DFT-r2SCAN predicts that the recoil ejection of F from the surface of Si(100)-(2×1), with one F on each dimer atom (kick 25° from the outward normal at a random open azimuth to the F atom, which has 1 F-Si bond to the surface and is outermost, 1.18 nm² cell at 0 K) (remark: Bader's method divides the host's own bonds unreliably) has a mean Bader charge of the Si bonded to it (before the kick) of 0.82 e.